Calculated properties

[r2SCAN with spin-orbit coupling] rhombohedral CsPbF₃ in R3c, no. 161: spin splitting at the valence edge in r2SCAN = 33 meV, linear coefficient of the valence edge's spin splitting in r2SCAN = 0.41 eV Å, share of Rashba's pattern in the valence edge's spins in r2SCAN = 100 %, share of the valence edge's spins on one axis in r2SCAN = 50 %, overall share of the valence edge's spins on one axis in r2SCAN = 50 %